Task: estimate the rev-vdW-DF2 result for Bi₈Te₃ (R3̄m, rhombohedral).
Answer: calculated density 8.79 g/cm3, signed distance to the hull of all other phases (positive above) 9 meV atom⁻¹ and electronic density of states at the Fermi level N(EF) 0.07 per eV per atom

Q: What does r²SCAN give for Be₄Te₃Se (I4̄2m, tetragonal)?
A: The calculated density is 4.88 g/cm3, the signed distance to the hull of all other phases (positive above) is 22 meV atom⁻¹ and the E_coh is 3.63 eV per atom.

Q: What does r2SCAN+U give for Bi₅V₂O₁₂ (C2, monoclinic)?
A: The calculated density is 8.26 g/cm3 and the signed distance to the hull of all other phases (positive above) is 79 meV atom⁻¹.

Task: estimate the r2SCAN+rVV10 result for W2MnB2 (P4/mbm).
Answer: calculated density 13.99 g/cm3, signed distance to the hull of all other phases (positive above) -55 meV atom⁻¹, E_coh 7.02 eV per atom and electronic density of states at the Fermi level N(EF) 0.33 per eV per atom

Task: estimate the r²SCAN result for LiBaSb (P6₃/mmc, hexagonal).
Answer: calculated density 4.58 g/cm3, signed distance to the hull of all other phases (positive above) -66 meV atom⁻¹ and E_coh 3.20 eV per atom

Q: What does r²SCAN give for Fe₅Ga₂Si (C2/m, monoclinic)?
A: The calculated density is 7.51 g/cm3, the signed distance to the hull of all other phases (positive above) is 105 meV atom⁻¹, the E_coh is 4.27 eV per atom and the electronic density of states at the Fermi level N(EF) is 0.49 per eV per atom.

Task: estimate the r²SCAN result for La₃Si₂ (P4/mbm, tetragonal).
Answer: calculated density 5.55 g/cm3, signed distance to the hull of all other phases (positive above) 12 meV atom⁻¹, E_coh 4.93 eV per atom and electronic density of states at the Fermi level N(EF) 0.80 per eV per atom
In the lab, La3Si2 (P4/mbm) shows a density of 5.633 g/cm³ (X-ray).

Task: estimate the r2SCAN+rVV10 result for SrCu₂Ga (R3̄m, rhombohedral).
Answer: calculated density 5.78 g/cm3, signed distance to the hull of all other phases (positive above) -9 meV atom⁻¹, E_coh 3.57 eV per atom and electronic density of states at the Fermi level N(EF) 0.45 per eV per atom

Q: What does r2SCAN+rVV10 give for 1T-CrTe2 (P-3m1)?
A: The calculated density is 6.54 g/cm3, the signed distance to the hull of all other phases (positive above) is 18 meV atom⁻¹, the E_coh is 3.28 eV per atom and the electronic density of states at the Fermi level N(EF) is 0.43 per eV per atom.

Q: What does r2SCAN+rVV10 give for Tl4HfTe4 (R-3)?
A: The calculated density is 8.53 g/cm3, the signed distance to the hull of all other phases (positive above) is -7 meV atom⁻¹ and the E_coh is 3.47 eV per atom.

Task: estimate the r2SCAN+U result for GeMoO4 (I41md).
Answer: calculated density 6.16 g/cm3 and signed distance to the hull of all other phases (positive above) 32 meV atom⁻¹

Q: What does r2SCAN+rVV10 give for Sn₃Se₄ (R3̄m, rhombohedral)?
A: The calculated density is 6.01 g/cm3, the signed distance to the hull of all other phases (positive above) is 39 meV atom⁻¹, the E_coh is 3.43 eV per atom and the electronic density of states at the Fermi level N(EF) is 0.36 per eV per atom.